r²SCAN+U predicts that Sr7CaCo4Fe4O24 (R3m) has a ⟨V_Bader⟩(Sr) of 14.9 Å^3, a ⟨V_Bader⟩(Ca) of 11.8 Å^3, a ⟨V_Bader⟩(Co) of 6.8 Å^3, a ⟨V_Bader⟩(Fe) of 6.6 Å^3 and a ⟨V_Bader⟩(O) of 11.6 Å^3. r2SCAN gives Zr₄Fe₅Al (P4/mmm, tetragonal) a ⟨V_Bader⟩(Zr) of 14.6 Å^3, a ⟨V_Bader⟩(Fe) of 18.0 Å^3 and a ⟨V_Bader⟩(Al) of 8.5 Å^3. r2SCAN gives Y₂NiGa₂ (C2/m, monoclinic) a ⟨V_Bader⟩(Y) of 16.7 Å^3, a ⟨V_Bader⟩(Ni) of 19.5 Å^3 and a ⟨V_Bader⟩(Ga) of 24.6 Å^3. r2SCAN predicts that Au5Sb (C2/m) has a ⟨V_Bader⟩(Au) of 18.8 Å^3 and a ⟨V_Bader⟩(Sb) of 19.1 Å^3. r2SCAN predicts that Sc₃Fe₂RhGe₃ (Amm2, orthorhombic) has a ⟨V_Bader⟩(Sc) of 10.8 Å^3, a ⟨V_Bader⟩(Fe) of 15.0 Å^3, a ⟨V_Bader⟩(Rh) of 20.6 Å^3 and a ⟨V_Bader⟩(Ge) of 21.1 Å^3. r2SCAN predicts that Ba3AuGa (Fmmm) has a ⟨V_Bader⟩(Ba) of 32.3 Å^3, a ⟨V_Bader⟩(Au) of 40.6 Å^3 and a ⟨V_Bader⟩(Ga) of 43.4 Å^3. r2SCAN gives PdUSe₃ (Pnma, orthorhombic) a ⟨V_Bader⟩(Pd) of 17.7 Å^3, a ⟨V_Bader⟩(U) of 20.2 Å^3 and a ⟨V_Bader⟩(Se) of 25.1 Å^3. r2SCAN gives V₅Fe₄Ru (P4/mmm, tetragonal) a ⟨V_Bader⟩(V) of 10.4 Å^3, a ⟨V_Bader⟩(Fe) of 14.4 Å^3 and a ⟨V_Bader⟩(Ru) of 17.7 Å^3. r2SCAN predicts that CaCuSi (I4₁md, tetragonal) has a ⟨V_Bader⟩(Ca) of 13.8 Å^3, a ⟨V_Bader⟩(Cu) of 20.2 Å^3 and a ⟨V_Bader⟩(Si) of 25.3 Å^3. r²SCAN+rVV10 predicts that C14H16O5 (P-1) has a ⟨V_Bader⟩(C) of 8.8 Å^3, a ⟨V_Bader⟩(H) of 5.8 Å^3 and a ⟨V_Bader⟩(O) of 15.6 Å^3. r²SCAN+U predicts that MnH2P2O7 (C2/c) has a ⟨V_Bader⟩(Mn) of 10.3 Å^3, a ⟨V_Bader⟩(H) of 1.3 Å^3, a ⟨V_Bader⟩(P) of 2.9 Å^3 and a ⟨V_Bader⟩(O) of 15.9 Å^3. r2SCAN gives SrCu5Zn7 (Imm2) a ⟨V_Bader⟩(Sr) of 17.0 Å^3, a ⟨V_Bader⟩(Cu) of 14.1 Å^3 and a ⟨V_Bader⟩(Zn) of 14.8 Å^3.